Compound & Symmetry & Theory & Lowest optical phonon frequency at Γ (imaginary shown as negative) [cm⁻¹] & Average ε∞ & Polarization-averaged long-wavelength refractive index \\
\hline
tetragonal Ag2TeI4 & No. 87 & DFT-PBEsol & 34.13 & 7.321 & 2.706 \\